hexagonal CaZnOS (space group P63mc); BLYP; volume per atom: 18.5 Å³ per atom
trigonal MgBr2 (space group P-3m1); r²SCAN0; volume per atom: 27.8 Å³ per atom